Calculated properties

When tetragonal NiMg₃₀CaO₃₂ (No. 123) is calculated with r²SCAN+U, the average atomic basin volume of calcium from Bader analysis is 9.8 Å^3, the average atomic basin volume of magnesium from Bader analysis is 4.5 Å^3, the average atomic basin volume of nickel from Bader analysis is 8.7 Å^3 and the average atomic basin volume of oxygen from Bader analysis is 14.1 Å^3.
When triclinic As₂Te₂S (No. 2) is calculated with r²SCAN+rVV10, the average atomic basin volume of arsenic from Bader analysis is 22.9 Å^3, the average atomic basin volume of tellurium from Bader analysis is 37.6 Å^3 and the average atomic basin volume of sulfur from Bader analysis is 26.5 Å^3.
When tetragonal PdTiHf (No. 129) is calculated with DFT-r2SCAN, the average atomic basin volume of hafnium from Bader analysis is 16.9 Å^3, the average atomic basin volume of titanium from Bader analysis is 13.0 Å^3 and the average atomic basin volume of palladium from Bader analysis is 22.0 Å^3.
We ran DFT-r2SCAN on orthorhombic Nb₁₂Ge₃As (No. 47) and found that its average atomic basin volume of niobium from Bader analysis is 16.2 Å^3, its average atomic basin volume of germanium from Bader analysis is 19.1 Å^3 and its average atomic basin volume of arsenic from Bader analysis is 19.8 Å^3.
When Sc2PBr2 (P-3m1) is calculated with r²SCAN+rVV10, the average atomic basin volume of scandium from Bader analysis is 10.8 Å^3, the average atomic basin volume of phosphorus from Bader analysis is 27.1 Å^3 and the average atomic basin volume of bromine from Bader analysis is 33.7 Å^3.
When KBeSnCl5 (C2/c) is calculated with r²SCAN+rVV10, the average atomic basin volume of potassium from Bader analysis is 22.5 Å^3, the average atomic basin volume of beryllium from Bader analysis is 1.9 Å^3, the average atomic basin volume of tin from Bader analysis is 22.4 Å^3 and the average atomic basin volume of chlorine from Bader analysis is 34.1 Å^3.
We ran DFT-r2SCAN on rhombohedral Al₃Pd₄Mn (No. 166) and found that its average atomic basin volume of manganese from Bader analysis is 11.0 Å^3, its average atomic basin volume of palladium from Bader analysis is 20.9 Å^3 and its average atomic basin volume of aluminum from Bader analysis is 6.9 Å^3.
We ran r²SCAN+rVV10 on tetragonal Cs₄H₂S (No. 122) and found that its average atomic basin volume of cesium from Bader analysis is 39.8 Å^3, its average atomic basin volume of hydrogen from Bader analysis is 22.1 Å^3 and its average atomic basin volume of sulfur from Bader analysis is 39.7 Å^3.
When orthorhombic Ga₄Pt₅La₂ (No. 69) is calculated with DFT-r2SCAN, the average atomic basin volume of lanthanum from Bader analysis is 21.8 Å^3, the average atomic basin volume of platinum from Bader analysis is 22.7 Å^3 and the average atomic basin volume of gallium from Bader analysis is 14.1 Å^3.
When SrLaMg (I4mm) is calculated with DFT-r2SCAN, the average atomic basin volume of strontium from Bader analysis is 28.1 Å^3, the average atomic basin volume of lanthanum from Bader analysis is 47.2 Å^3 and the average atomic basin volume of magnesium from Bader analysis is 40.3 Å^3.
When trigonal In₂Zn₂Pt₄Ba₃ (No. 164) is calculated with DFT-r2SCAN, the average atomic basin volume of barium from Bader analysis is 26.9 Å^3, the average atomic basin volume of platinum from Bader analysis is 32.1 Å^3, the average atomic basin volume of zinc from Bader analysis is 19.4 Å^3 and the average atomic basin volume of indium from Bader analysis is 21.7 Å^3.
We ran r²SCAN+rVV10 on CsTlSeO4 (I-4) and found that its average atomic basin volume of cesium from Bader analysis is 39.3 Å^3, its average atomic basin volume of thallium from Bader analysis is 34.8 Å^3, its average atomic basin volume of selenium from Bader analysis is 8.9 Å^3 and its average atomic basin volume of oxygen from Bader analysis is 19.4 Å^3.
We ran DFT-r2SCAN on ScPd6In8 (R-3) and found that its average atomic basin volume of scandium from Bader analysis is 11.3 Å^3, its average atomic basin volume of palladium from Bader analysis is 20.7 Å^3 and its average atomic basin volume of indium from Bader analysis is 20.6 Å^3.
When hexagonal GaZn₃YBaO₇ (No. 186) is calculated with DFT-r2SCAN, the average atomic basin volume of barium from Bader analysis is 25.3 Å^3, the average atomic basin volume of yttrium from Bader analysis is 12.4 Å^3, the average atomic basin volume of zinc from Bader analysis is 10.6 Å^3, the average atomic basin volume of gallium from Bader analysis is 8.7 Å^3 and the average atomic basin volume of oxygen from Bader analysis is 14.4 Å^3.
When tetragonal Cu₃Sr₆N₅ (No. 105) is calculated with DFT-r2SCAN, the average atomic basin volume of strontium from Bader analysis is 19.6 Å^3, the average atomic basin volume of copper from Bader analysis is 19.4 Å^3 and the average atomic basin volume of nitrogen from Bader analysis is 19.4 Å^3.
When orthorhombic V₁₆FeO₄₁ (No. 25) is calculated with r²SCAN+U+rVV10, the average atomic basin volume of iron from Bader analysis is 8.5 Å^3, the average atomic basin volume of vanadium from Bader analysis is 6.8 Å^3 and the average atomic basin volume of oxygen from Bader analysis is 14.0 Å^3.